Computed values

compound, space group, system, theory, volume [Å³/atom]
LiVMoO4, Imma, no spin, DFT-r2SCAN, 10.0